Compound	Space group	System	Functional	Electron work function [eV]
YZr2Ga	Cmcm	(110) surface, 8.3 Å film	HSE06	3.07
Ga2Mo3VC2	No. 156	(11-20) facet, film thickness 6.0 Å	LDA	4.33
ScCaSe2	No. 129	(100) facet, film thickness 7.9 Å	vdW-DF3-opt2	3.17
Rh5Cr2	-	(001) slab, ~10 Å slab cut parallel to the {11-23} planes of the hexagonal parent structure	optB88-vdW	4.41